Calculated properties

When VF4 [P21/c] (no spin) is calculated with r2SCAN+D3(BJ), the total energy referenced to the ferromagnetically initialised calculation is 501.2 meV per V atom. We ran r2SCAN meta-GGA on La5 O12 V2 [C2/m, no. 12] (antiferromagnetic order between adjacent (110) planes) (remark: doubtful) and found that its total energy referenced to the ferromagnetically initialised calculation is -95.11 meV per V atom. We ran PBEsol+SOC on O6 Sn1 V2 [P-31m, no. 162] (antiferromagnetic order between adjacent (0001) planes) (remark: doubtful: it includes the strain energy of another functional's geometry) and found that its total energy referenced to the ferromagnetically initialised calculation is 7.81 meV per V atom. We ran BEEF-vdW on F6 In2 V1 [C2/m, no. 12] (antiferromagnetic order between adjacent (001) planes) (remark: doubtful: it includes the strain energy of another functional's geometry) and found that its total energy referenced to the ferromagnetically initialised calculation is -2.37 meV per V atom. We ran HSEsol on Nb2 Pt1 V1 [P42/mmc, no. 131] (antiferromagnetic order between adjacent (100) planes) (remark: doubtful) and found that its total energy referenced to the ferromagnetically initialised calculation is 16.19 meV per V atom. When BaAu2VSe4 [I222] (spins alternating (001) planes) is calculated with HSE06 hybrid DFT (remark: doubtful: it includes the strain energy of another functional's geometry), the total energy referenced to the ferromagnetically initialised calculation is -5.36 meV per V atom. We ran DFT-LDA on HfZrVS6 [Cm] (spins alternating (110) planes) (remark: doubtful: it includes the strain energy of another functional's geometry) and found that its total energy referenced to the ferromagnetically initialised calculation is 27.08 meV per V atom. We ran DFT-LDA on Mg1 N2 V1 [R-3m, no. 166] (spin polarization neglected) (remark: doubtful: it includes the strain energy of another functional's geometry) and found that its total energy referenced to the ferromagnetically initialised calculation is -0.87 meV per V atom. We ran vdW-DF on Nb1 O6 Sr2 V1 [C2/m, no. 12] (spin polarization neglected) (remark: doubtful) and found that its total energy referenced to the ferromagnetically initialised calculation is 194.4 meV per V atom. We ran HISS on VTeS [P2/m] (spins alternating (001) planes) (remark: doubtful: it includes the strain energy of another functional's geometry) and found that its total energy referenced to the ferromagnetically initialised calculation is 217.5 meV per V atom. When Hf1 Te6 V1 Zr1 [Cm, no. 8] (antiferromagnetic order between adjacent (110) planes) is calculated with r2SCAN+D3(BJ) (remark: doubtful), the total energy referenced to the ferromagnetically initialised calculation is 23.27 meV per V atom. We ran r2SCAN meta-GGA on F5 Sn1 V1 [Immm, no. 71] (antiferromagnetic order between adjacent (110) planes) (remark: doubtful: the cells may be in different spin or electronic states, so their differences needn't come from the stated change) and found that its total energy referenced to the ferromagnetically initialised calculation is -43.08 meV per V atom. When Hf1 S8 Sn1 V2 [P2/m, no. 10] (spin polarization neglected) is calculated with r2SCAN meta-GGA (remark: doubtful: it includes the strain energy of another functional's geometry), the total energy referenced to the ferromagnetically initialised calculation is 269.5 meV per V atom. We ran DFT-LDA on Pt3 V1 [P63/mmc, no. 194] (spin polarization neglected) (remark: doubtful: it includes the strain energy of another functional's geometry) and found that its total energy referenced to the ferromagnetically initialised calculation is -25.74 meV per V atom. When Hg1 S2 V1 [Pmc21, no. 26] (spin polarization neglected) is calculated with DFT-LDA (remark: doubtful: it includes the strain energy of another functional's geometry), the total energy referenced to the ferromagnetically initialised calculation is -27.54 meV per V atom. When Ca2 O4 V1 [I-42d, no. 122] (spin polarization neglected) is calculated with LDA+U (remark: doubtful: it includes the strain energy of another functional's geometry), the total energy referenced to the ferromagnetically initialised calculation is 771.6 meV per V atom. When ordered VPtSe3.5Te0.5 [P3m1, no. 156] (spin polarization neglected) is calculated with r2SCAN meta-GGA (remark: doubtful: it includes the strain energy of another functional's geometry), the total energy referenced to the ferromagnetically initialised calculation is 319.1 meV per V atom. We ran OFR2 on Ge2 Nb3 Si1 V3 [P-62m, no. 189] (antiferromagnetic order between adjacent (0001) planes) (remark: doubtful: it includes the strain energy of another functional's geometry) and found that its total energy referenced to the ferromagnetically initialised calculation is 83.16 meV per V atom. When Pt2 S6 V1 [R-3, no. 148] (antiferromagnetic order between adjacent (10-11) planes) is calculated with PBEsol+SOC (remark: doubtful: it includes the strain energy of another functional's geometry), the total energy referenced to the ferromagnetically initialised calculation is 60.45 meV per V atom.